DFT results

1. YZr2Rh4Zn [#166], lattice fixed to that of ScZr2Rh4Zn: r2SCAN ⟨d_NN⟩ 2.661 Å, ⟨d_NN⟩ (Y site, 8-fold coordination) 2.787 Å
2. TiV5Cr2 [#139], lattice fixed to that of TiV5W2: r2SCAN (remark: doubtful) ⟨d_NN⟩ 2.648 Å, ⟨d_NN⟩ (Cr site, 8-fold coordination) 2.648 Å
3. Ag2CuAu9 [#12], under biaxial strain of +1.5% in the (100) plane, other dimensions fixed: r2SCAN ⟨d_NN⟩ 2.851 Å, distance from silver to the closest atom in its first coordination shell 2.899 Å, maximum first-shell bond length around silver 2.960 Å
4. ordered YP0.8Sb0.2 [#166], under biaxial strain of -4.5% in the (10-10) plane, other dimensions fixed: r2SCAN ⟨d_NN⟩ 2.751 Å, distance from yttrium to the closest atom in its first coordination shell 2.715 Å, maximum first-shell bond length around yttrium 3.008 Å
5. Ag2HfSeO6 [#146], lattice fixed to that of Ag2HfTeO6: HSE06 ⟨d_NN⟩ 1.963 Å, ⟨d_NN⟩ (Se site, 6-fold coordination) 1.823 Å
6. HfNi2Al5 [#139], under biaxial strain of -4.5% in the (001) plane, other dimensions fixed: r2SCAN ⟨d_NN⟩ 2.445 Å, distance from nickel to the closest atom in its first coordination shell 2.364 Å, maximum first-shell bond length around nickel 2.694 Å
7. Mn3Ge [Pm-3m], +1.5% shear strain between [001] and [110]: PBEsol ⟨d_NN⟩ 2.527 Å, distance from germanium to the closest atom in its first coordination shell 2.527 Å, maximum first-shell bond length around germanium 2.554 Å
8. TiN (titanium(III) nitride) [#187], lattice fixed to that of MoN: r2SCAN ⟨d_NN⟩ 2.182 Å, ⟨d_NN⟩ (Ti site, 6-fold coordination) 2.182 Å
9. Ba2CoAuN [#123], under biaxial strain of +1% in the (001) plane, other dimensions fixed: r2SCAN ⟨d_NN⟩ 2.548 Å, distance from nitrogen to the closest atom in its first coordination shell 1.769 Å, maximum first-shell bond length around nitrogen 1.769 Å
10. V2AlN [#194], lattice fixed to that of Ti2AlN: r2SCAN ⟨d_NN⟩ 2.248 Å, ⟨d_NN⟩ (V site, 3-fold coordination) 2.037 Å
11. Y5Ge2O12 [#12], under uniaxial strain of -3.6% in the [100] direction, other dimensions fixed: r2SCAN ⟨d_NN⟩ 2.045 Å, distance from yttrium to the closest atom in its first coordination shell 2.218 Å, maximum first-shell bond length around yttrium 2.363 Å
12. SrPdIn3Ga [#8], under uniaxial strain of -1.5% in the [010] direction, other dimensions fixed: r2SCAN ⟨d_NN⟩ 2.811 Å, distance from palladium to the closest atom in its first coordination shell 2.534 Å, maximum first-shell bond length around palladium 2.808 Å
13. KBaAs [#189], lattice fixed to that of KBaSb: r2SCAN ⟨d_NN⟩ 3.517 Å, ⟨d_NN⟩ (As site, 9-fold coordination) 3.625 Å
14. Al2Se3 [Pna21], +1.6% uniaxial strain along [100], other dimensions held: r2SCAN ⟨d_NN⟩ 2.418 Å, distance from selenium to the closest atom in its first coordination shell 2.371 Å, maximum first-shell bond length around selenium 3.266 Å
15. Nb4Mo2Co7 [#160], under biaxial strain of +3.6% in the (0001) plane, other dimensions fixed: PBEsol ⟨d_NN⟩ 2.506 Å, distance from niobium to the closest atom in its first coordination shell 2.567 Å, maximum first-shell bond length around niobium 3.128 Å
16. HfSn2S6, freestanding sheet, both in-plane lattice constants changed by +2.4%: r2SCAN ⟨d_NN⟩ 2.578 Å, vertical distance between the top and bottom atoms 2.849 Å, distance from tin to the closest atom in its first coordination shell 2.585 Å, maximum first-shell bond length around tin 2.617 Å
17. ScNiAl2 [#63], under uniaxial strain of +3.6% in the [100] direction, other dimensions fixed: r2SCAN ⟨d_NN⟩ 2.470 Å, distance from nickel to the closest atom in its first coordination shell 2.423 Å, maximum first-shell bond length around nickel 2.980 Å
18. TiPtSe4 [#10], lattice fixed to that of TiPtS4: r2SCAN+D3(BJ) ⟨d_NN⟩ 2.497 Å, ⟨d_NN⟩ (Se site, 3-fold coordination) 2.503 Å
19. ScGe2SbTe5 [#156], under biaxial strain of +2% in the (0001) plane, other dimensions fixed: r2SCAN+rVV10 ⟨d_NN⟩ 2.952 Å, distance from scandium to the closest atom in its first coordination shell 2.896 Å, maximum first-shell bond length around scandium 3.065 Å
20. ZrTiMoO6 [Cm], on the lattice of HfZrMoO6: r2SCAN ⟨d_NN⟩ 2.029 Å, ⟨d_NN⟩ (Ti site, 7-fold coordination) 2.119 Å
21. MgCdAgInS4 [Cm], +1.8% shear strain between [001] and [010]: r2SCAN ⟨d_NN⟩ 2.458 Å, distance from magnesium to the closest atom in its first coordination shell 2.403 Å, maximum first-shell bond length around magnesium 2.514 Å
22. YAgSi [#189], lattice fixed to that of LuAgSi: r2SCAN ⟨d_NN⟩ 2.730 Å, ⟨d_NN⟩ (Y site, 15-fold coordination) 3.208 Å
23. kotulskite (PdTe) [P63/mmc], +2.25% shear strain between [0001] and [1-100]: r2SCAN ⟨d_NN⟩ 2.787 Å, distance from palladium to the closest atom in its first coordination shell 2.784 Å, maximum first-shell bond length around palladium 2.871 Å
24. TlRbSn2O3 [#166], lattice fixed to that of CsRbSn2O3: HSE06 ⟨d_NN⟩ 2.368 Å, ⟨d_NN⟩ (Tl site, 6-fold coordination) 3.244 Å
25. TiCu3 [Pm-3m], on the lattice of TiPd3: r2SCAN ⟨d_NN⟩ 2.753 Å, ⟨d_NN⟩ (Cu site, 12-fold coordination) 2.753 Å
26. Li4UO5 [#87], under biaxial strain of +2.25% in the (001) plane, other dimensions fixed: r2SCAN ⟨d_NN⟩ 2.039 Å, distance from uranium to the closest atom in its first coordination shell 2.027 Å, maximum first-shell bond length around uranium 2.220 Å
27. Cd2ZnSb2 [#156], lattice fixed to that of Mg2ZnSb2: PBEsol ⟨d_NN⟩ 2.844 Å, average distance from the Cd site to the atoms in its nearest-neighbour shell 2.948 Å
28. ordered Sn0.4Si0.6 [#74], lattice fixed to that of Ge2Si3: r2SCAN ⟨d_NN⟩ 2.328 Å, ⟨d_NN⟩ (Sn site, 4-fold coordination) 2.473 Å
29. Zr2Ta2NbCo [#12], under uniaxial strain of +2% in the [001] direction, other dimensions fixed: r2SCAN ⟨d_NN⟩ 2.791 Å, distance from zirconium to the closest atom in its first coordination shell 3.062 Å, maximum first-shell bond length around zirconium 3.416 Å
30. SrPbTe2 [#123], lattice fixed to that of CaPbTe2: PBEsol ⟨d_NN⟩ 3.189 Å, ⟨d_NN⟩ (Sr site, 6-fold coordination) 3.194 Å
31. TaPt2Al3 [#123], lattice fixed to that of TaCo2Al3: r2SCAN ⟨d_NN⟩ 2.540 Å, ⟨d_NN⟩ (Pt site, 8-fold coordination) 2.521 Å
32. Ti2Co3Ir [#166], shear strain of +1.12% between the [11-20] and [0001] directions: r2SCAN ⟨d_NN⟩ 2.492 Å, distance from titanium to the closest atom in its first coordination shell 2.749 Å, maximum first-shell bond length around titanium 2.936 Å